Calculated properties

We ran a mean-field microkinetic model on rev-vdW-DF2 (worse than guessing on published processes) on thermal ALD of Ir on Ir(100) from Ir(EtCp)(chd), then H2 (doses: 10 Pa for 2 s then 100 Pa for 10 s, with 5 s purges, chd: 1,3-cyclohexadiene) (remark: this model missed its lab check; the model has no sink for the precursor's carbon, so any that stays limits growth; no growth of Ir, with solid C favoured; that may be false, as this functional puts deposition too far uphill) and found that its net areal density of Ir atoms added per cycle at 200 °C is 0.00 atoms/nm².
We ran PBE0-D3(BJ)/SMD//B3LYP-D4 on the etch reaction of SiF3-SiH3 with NH4⁺/F⁻ (silicon cluster model, Si-Si bond breaking, aqueous) (3 more waters included explicitly, 1 mol dm⁻³ etchant with its components already associated, proceeds associatively) (remark: this method missed its lab check) and found that its Gibbs energy change ΔG for forming the prereaction complex from the separated reactants at 25 °C is 35.9 kJ mol⁻¹, its Gibbs free energy of the first intermediate (adduct) relative to the separated reactants at 25 °C is -22.5 kJ mol⁻¹, its relative free energy of TS2 at 25 °C (Si-O bond formation, separated reactants taken as zero) is 9.5 kJ mol⁻¹, its Gibbs free energy change from the separated reactants to the second intermediate, an adduct, at 25 °C is 4.5 kJ mol⁻¹, its relative Gibbs energy of transition state 3 (separated reactants = 0), Si–Si bond cleavage, 25 °C is 62.6 kJ mol⁻¹ and its G(Int3) − G(separated reactants) at 25 °C (Int3: bond cleaved, new group on the centre) is 41.7 kJ mol⁻¹.
We ran r²SCAN+rVV10 on trisilylamine adsorbed on hydroxylated monoclinic HfO2(001), with 7.6 bridging OH per nm² (not dissociated, surface concentration 0.95E14 cm-2) (remark: not checked against measurements) and found that its E_ads (negative for stable adsorption) is -1.01 eV.
When the band of the O-H stretch of hydrogen-bonded OH bonded to Si (the lower in wavenumber of 2 such; one mode per cell) at the reacting site after the step O-H* + Hf(NMe2)4 → O-Hf(NMe2)3* + HNMe2 on β-Si3N4(0001) surface terminated with 6.0 OH and 6.0 NH per nm² (cell area 1.5 nm²) is calculated with r²SCAN+rVV10 (remark: not checked against measurements; the product may have lower forms), the IR intensity per cell with the field normal to the surface is 4.6 km/mol.
When the gas-phase protolysis MoCl5 + CH3CH2OH → Mo(CH3CH2O)Cl4 + HCl is calculated with PW6B95-D3(BJ)//ωB97X-D3(BJ) (remark: the same calculation in ωB97M-V missed its lab check on transition metals' reaction enthalpies), the ΔH of reaction at 298 K is -46.1 kJ mol⁻¹.
We ran ωB97M-V/C-PCM//B3LYP-D4 on Si–N bond cleavage in water of the SiON model cluster Si(OSiH3)2(NH2)–NHSiH3 by F⁻ accompanied by NH4⁺ (3 more waters included explicitly, 1 mol dm⁻³ etchant with its components already associated, proceeds associatively) (remark: this method missed its lab check) and found that its Gibbs energy change ΔG for forming the prereaction complex from the separated reactants at 25 °C is 34.9 kJ mol⁻¹, its activation free energy from the separated reactants to the first transition state (Si–F bond formation) at 25 °C is 40.6 kJ mol⁻¹, its Gibbs free energy of the first intermediate (adduct) relative to the separated reactants at 25 °C is 20.8 kJ mol⁻¹, its ΔG‡(TS2, H transfer) measured from the separated reactants at 25 °C is 28.6 kJ mol⁻¹, its Gibbs free energy change from the separated reactants to the second intermediate, an adduct, at 25 °C is 3.7 kJ mol⁻¹ and its G(TS3, Si-O forming) − G(separated reactants) at 25 °C is 38.1 kJ mol⁻¹.
We ran LAK ΔSCF on r²SCAN geometries on the O atom (of those within 4 Å) whose 1s level changes most at an O vacancy (charge +2) in amorphous In-Zn oxide (In:Zn = 1:2) (remark: not checked against measurements; a learned potential made the glass; some sites aren't minima in HSE06; some sites include a lasting rearrangement of the glass) and found that its 1-sigma scatter of the oxygen 1s core-electron binding energy shift (ΔCEBE) across 31 sites is 0.35 eV.
We ran HSE06 on r²SCAN geometries on a Ga atom (with a share of the trapped electrons; neighbours O at 1.87, 1.93 and 1.98 Å; nearest metal Ga at 2.47 Å; 1.66 Å from the defect) at an O vacancy holding one H (charge -1; as H on metal; the missing O was bonded to 2 Ga and 2 Zn; nearest metals Ga at 1.1 Å, Ga at 1.7 Å, Zn at 2.3 Å, Zn at 2.4 Å and Zn at 3.5 Å) in amorphous Ga-Zn mixed oxide with a molar Ga-to-Zn ratio of 1:1 (remark: such values missed their lab check; a learned potential made the glass; metals trap two of the electrons) and found that its ⁷¹Ga QCC (C_Q) is -22.4 MHz and its asymmetry parameter η of the electric field gradient tensor is 0.52.
We ran transition-state theory on HSE06-D3(BJ)//r²SCAN+rVV10 on the reaction Al(CH3)2* → AlCH3* + CH3* (decomposition of an adsorbed fragment; the group's CH3 moves to a surface Al atom that is three or more bonds from its site, and its Al atom bonds to a surface N atom that is two bonds from its site) at two bonded surface atoms (Al-H and N-Al(CH3)2) on otherwise clean AlN(10-10) surface (1.23 nm² supercell) (remark: r2SCAN+rVV10 missed its lab check on barriers) and found that its log₁₀(k/s⁻¹) for barrier crossing at 1100 °C is 11.8, its log₁₀(k/s⁻¹) for barrier crossing at 1350 °C is 11.9 and its log₁₀(k/s⁻¹) for barrier crossing at 1600 °C is 12.0.
We ran optB88-vdW on rev-vdW-DF2 geometries on an ordered monolayer of the thiol C11H22S (R-SH → RS* + ½ H2, R = undec-10-enyl) on bare Ta(110) (3.72 molecules per nm², 2 per cell) (remark: this kind of calculation missed its lab check; such changes were mostly too negative; noisy by about 0.05 eV) and found that its overlayer-induced change in work function ΔW is -1.86 eV.
When the reaction W-O + HCl → W-Cl + H-O of one molecule with one W-O bond in glassy WO3 (a single 1.76 Å bond, picked for its low product energy, between the attacked W (bound to 5 O) and the leaving O (bound to 2 W, bond angle 126°)) is calculated with PBE0-D3(BJ) on r²SCAN+rVV10 geometries (remark: the same calculation in r2SCAN+rVV10 missed its lab check on reaction energies; a learned potential made the glass; its cells are open ones, with large voids; the search is unsure in glasses with a metal; the molecule splits at another bond first), the ΔE_r with respect to the isolated gas molecule and the empty glass host (exothermic if < 0) is -0.96 eV.
When gaseous WF6(thf) (name: hexafluoro(tetrahydrofuran)tungsten) is calculated with G0W0@ωB97X-D3(BJ)//ωB97X-D3(BJ) (remark: not checked against measurements), the binding energy of occupied level 7, counted from the highest, with levels of like energy grouped is 14.2 eV, the binding energy of occupied level 8, counted from the highest, with levels of like energy grouped is 14.5 eV, the binding energy of occupied level 9, counted from the highest, with levels of like energy grouped is 15.0 eV, the binding energy of occupied level 10, counted from the highest, with levels of like energy grouped is 15.2 eV, the binding energy of occupied level 11, counted from the highest, with levels of like energy grouped is 15.3 eV and the binding energy of occupied level 12, counted from the highest, with levels of like energy grouped is 15.6 eV.